| formula | symmetry | system | measured | functional | remark | result |
|---|---|---|---|---|---|---|
| Pb3S2Se | No. 139 | at 1 GPa | - | MACE-MPA-0 (machine-learned potential) | - | volume 28 Å³/atom |
| Sc2InN3 | No. 139 | +0.75% biaxial strain in the (001) plane | - | GW (G₀W₀@HSE06) | - | theoretical minimum vertical band gap 1.728 eV |
| LaTi2Ni | No. 123 | on the lattice of LaSc2Ni | - | HISS+SOC | - | theoretical energy gap 0.0 eV |
| BP | No. 166 | - | BP (adamantine, F-43m): band gap = 2.0 eV (300 K) | r2SCAN+D3(BJ) | - | theoretical energy gap 1.0 eV |
| LuNi2B2C | No. 139 | +1% uniaxial strain along [001] | - | DFT-PBEsol | - | volume 10 Å³/atom |
| Ag2GaAlS4 | No. 82 | - | - | DFT-r2SCAN | - | electron effective mass m* 0.22 mₑ |
| TaTi2N3 | No. 155 | - | - | PET-OMat-S (machine-learned potential) | - | wavenumber of the lowest-lying optical phonon at the Brillouin zone centre (negative if imaginary) 228.4 1/cm |
| PtAl7 | Fm-3m | - | - | PET-OMat-S (machine-learned potential) | - | volume 16 Å³/atom |
| Mg2GeO4 | No. 121 | - | - | RPA@r2SCAN | - | ΔE_f -2.5 eV/atom |
| SrMgGe | No. 62 | - | - | PET-OMAD-S (machine-learned potential) | without LO-TO splitting | highest optical phonon frequency at Γ 243 1/cm |
| InB4NSb4 | No. 160 | - | - | DFT-r2SCAN | - | wavenumber of the lowest-lying optical phonon at the Brillouin zone centre (negative if imaginary) 49.85 1/cm |
| NbPt5 | No. 10 | - | - | DFT-HSE06 | - | mean density of states in a window of roughly ±0.4 eV centred on E_F 0.586 states/eV per atom |
| Cu2Al2SeS3 | No. 5 | - | - | DFT-HSE06 | - | volume 19 Å³/atom |
| BaY2O4 | No. 227 | - | - | vdW-DF-cx | - | directional harmonic mean hole mass ⟨1/m_h*⟩⁻¹ 1.415 mₑ |
| TlGaSSe | No. 160 | - | - | optB88-vdW | doubtful: the gap is so narrow that the bands may be crossed or inverted | theoretical minimum vertical band gap 0.080 eV |
| MgZn2Se3 | No. 157 | - | - | PET-OMAD-S+D3(BJ) (machine-learned potential) | - | elastic stiffness c44 16.43 GPa; Poisson's ratio from the Hill-averaged bulk and shear moduli 0.351; polycrystalline longitudinal sound velocity 4.282 km s⁻¹; shear sound speed (polycrystalline) 2.051 km s⁻¹; Θ_D (elastic) 242.0 K |